DFT results

monoclinic HfO2 in P21/c / r²SCAN+D3(BJ) (remark: doubtful: it includes the strain energy of another functional's geometry) / formation energy: -3.84 eV per atom [measured: formation enthalpy -1144.7 kJ/mol (monoclinic, 298 K)]